crystal & symmetry & case & theory & surface energy [J/m²] \\
\hline
(001) Ni$_{2}$La$_{3}$Si$_{3}$ surface & No. 63 & 7.6 Å thick film & r2SCAN+rVV10 & 1.51 \\
(010) Ni$_{2}$CoMoSi$_{5}$ surface & No. 44 & 7.6 Å thick film & DFT-PBEsol & 1.78 \\